B4P3N [Imm2] by LDA => conduction-band effective mass 0.38 m₀
Sc2ZrCoCu2Al3 [Amm2] by TM => density of states within about 0.2 eV of the Fermi energy 0.944 states/eV per atom
Cs2RuCl5Br [I4mm] by HSE06 => maximum local spin moment 1.650 Bohr magnetons
Sr2CoReO6 [P21/c], substitutional chlorine on the oxygen site (site 1 of 3), 1 out of 24 by r2SCAN+rVV10 (remark: not the ground state; doubtful) => M_tot per cell 11 Bohr magnetons, maximum local spin moment 2.610 Bohr magnetons